Calculated properties

compound	symmetry	case	functional	remark	result
InP (indium(III) phosphide)	F$\bar{4}$3m, No. 216	substitutional Bi on the P site at the In-core 90° Shockley partial, Burgers vector 1/6⟨112⟩, line along ⟨110⟩, glide plane (111), core structure: glide set, with the double-period reconstruction, one defect per 16.7 Å of line	DFT (r2SCAN)	this method missed its lab check in Si; the core shifts or is rebuilt, so it depends on the defects' spacing; includes the potential of a charged line, which depends on the cell	binding energy to the dislocation (positive = attractive) at a Fermi level 0.54 eV above the VBM 1.10 eV; binding energy to the dislocation (positive = attractive) at a Fermi level 1.03 eV above the VBM 0.70 eV
GaAs (gallium(III) arsenide)	F$\bar{4}$3m, No. 216	Ga substituting for As at the As-core Lomer edge dislocation, Burgers vector 1/2⟨110⟩, line along ⟨110⟩, glide plane (001), core structure: 5/7 ring, one defect per 16.0 Å of line	HSE06 on r2SCAN geometries	the same calculation in r2SCAN missed its lab check in Si; may be much too strong, as the cell's other dislocations add to the shear; includes the potential of a charged line, which depends on the cell; the crystal between the cell's cores is strongly sheared	binding energy to the dislocation (positive = attractive) at a Fermi level 0.28 eV above the VBM 1.08 eV; binding energy to the dislocation (positive = attractive) at a Fermi level 0.69 eV above the VBM 1.54 eV